At the r2SCAN+rVV10 level, a neutral Al atom on Si's site in (001)-oriented silicon strained −3.0% in plane, with its 2×1 surface capped by hydrogen (simulation cell of area 2.22 nm²) shows a Hirshfeld charge of the Al atom (in the top atomic layer) of 0.16 e, a Hirshfeld charge of the Al atom (in the second atomic layer) of 0.07 e, a Hirshfeld charge of the Al atom (in the third atomic layer (between the dimer rows)) of 0.07 e, a Hirshfeld charge of the Al atom (in the third atomic layer (under a dimer row)) of 0.06 e, a Hirshfeld charge of the Al atom (in the fourth atomic layer (between the dimer rows)) of 0.06 e and a Hirshfeld charge of the Al atom (in the fourth atomic layer (under a dimer row)) of 0.04 e.